First-principles data

Ga2TeSe (P3m1), sheet, 1 layer
functional: PBE+D3(BJ)
remark: doubtful
IP: 5.44 eV

In₄GaAs₂Sb₃ (Cm)
functional: DFT (PBEsol)
atomic volume: 30.9 Å^3/atom